PBEsol, harmonic predicts that Be1 Ge2 Ir2 (P$\bar{3}$m1) (element: Ge) has a one-dimensional root mean square displacement of germanium atoms at 298 K (PBEsol) of 0.075 Å.